Computed values

reaction cyclo[CH(SiH2)CHCHCHCH]* → cyclo[CH(SiH)CHCHCHCH]* + H* on Si-terminated ZrSi2(021) (axes c < a < b)
functional: rev-vdW-DF2
remark: not checked against measurements
ΔE of reaction with adsorbates at infinite separation: -0.28 eV